First-principles data

Calculations on BaVO3 in R-3m with rVV10 (remark: doubtful: the k-mesh, or the interpolation on it, may be too coarse) yield a spin polarization around the Fermi energy of 16.07 % and a maximum spin magnetic moment on a single atom of 0.270 Bohr magnetons.

With DFT (r2SCAN), we obtain for a nickel-for-cobalt substitution (Ni(Co)) in rhombohedral Nb2Cr3Co in R-3m (1 in 4) (remark: doubtful: a missing or small moment may come from starting with too little spin, or none) a substitution energy of -0.29 eV.

Calculations on the (110) surface plane of tetragonal ZrAg5 in P4/mmm (6.2 Å film) with r²SCAN+SOC (remark: doubtful: it includes the strain energy of another functional's geometry) yield a surface energy of 1.18 J m⁻².

With hybrid DFT (HSE06), we obtain for orthorhombic Yb2Co3NiSi4 in C222 (remark: doubtful: it includes the strain energy of another functional's geometry) an enthalpy of mixing ΔH_mix from the I4/mmm end members YbNi2Si2 and YbCo2Si2 of 4.070 meV/atom.

Calculations on the (110) surface plane of tetragonal Ti2NbIn in P4/mmm (4.7 Å film) with r²SCAN+SOC yield a work function of 4.47 eV.

With PBEsol+DMFT, we obtain for tetragonal Ni4Pt4Cu in I4/mmm a largest persistent d-electron local moment in the paramagnet of 0.396 Bohr magnetons, a largest instantaneous d-electron local moment of 1.052 Bohr magnetons and an effective mass enhancement of 1.857.

With DFT (r2SCAN), we obtain for orthorhombic K2TeIBr3 in Fmm2 an effective mass of electrons of 0.55 m0.

Calculations on an isolated sheet of orthorhombic PuBr3 in Cmcm (1 layer) with rVV10+SOC yield a maximum spin magnetic moment on a single atom of 4.729 Bohr magnetons and a maximum on-site orbital magnetic moment (absolute value) of 2.903 Bohr magnetons.

With SCAN, we obtain for ZnReF6 in R-3 a maximum spin magnetic moment on a single atom of 2.524 Bohr magnetons.

Calculations on the (100) surface plane of tetragonal UCuSb2 in P4/nmm (6.4 Å film) with rMS-RPBEl yield a work function of 3.81 eV.

With DFT (r2SCAN), we obtain for a phosphorus-for-arsenic substitution (P(As)) in tetragonal Pd4Cu3As in I4/mmm (1 in 4) a cell length a of 4.380 Å, a lattice parameter c of 11.31 Å, a mean dopant-site bond length (CN = 14) of 2.738 Å and a volume change per atom of -0.710 %.

Calculations on the (001) surface of Hf2TaGe6 in C222 (13.8 Å film) with DFT-PBEsol yield a surface energy of 1.79 J m⁻².